DFT results

## low quartz (silica), silicon vacancy, charge -1, spin 1/2, about C1 symmetry, nucleus: O with 2 Si at 1.61 Å, 2.5 Å from the atom with the most spin
r²SCAN on HSE06 geometries results
remark: this charge is never the stable one
quadrupolar coupling constant χ of oxygen-17: -5.18 MHz
Voronoi spin population of the atom: 0.047 electrons

## monoclinic hafnium oxide [#14], manganese on the hafnium site, charge -2, spin 5/2, about C1 symmetry, nucleus: O with 3 Hf at 2.09 to 2.15 Å and 1 Mn at 2.44 Å, 2.44 Å from the atom with the most spin
r²SCAN on HSE06 geometries results
quadrupolar coupling constant χ of oxygen-17: 1.51 MHz
Voronoi spin population of the atom: 0.033 electrons